Formula  Case  Functional  Remark  Result
gaseous GeMe3(NC4H8)  name: trimethyl(pyrrolidino)germane  binary-encounter-Bethe (BEB) theory on G0W0 levels//ωB97X-D3(BJ)  this method missed its lab check  peak value of the total electron ionisation cross-section Q$_{ion}$ 27.2 Å²
gaseous Ga(OMe)  name: methoxogallium  binary-encounter-Bethe (BEB) theory on G0W0 levels//ωB97X-D3(BJ)  this method missed its lab check  peak value of the total electron ionisation cross-section Q$_{ion}$ 8.32 Å²
gaseous TiF4(PMe3)  name: tetrafluoro(trimethylphosphine)titanium  binary-encounter-Bethe (BEB) theory on G0W0 levels//ωB97X-D3(BJ)  not checked against measurements  peak value of the total electron ionisation cross-section Q$_{ion}$ 20.1 Å²; electron energy at the peak of the ionisation cross section 90 eV
gaseous HBr  name: hydrogen bromide  binary-encounter-Bethe (BEB) theory on G0W0 levels//ωB97X-D3(BJ)  this method missed its lab check  peak value of the total electron ionisation cross-section Q$_{ion}$ 4.67 Å²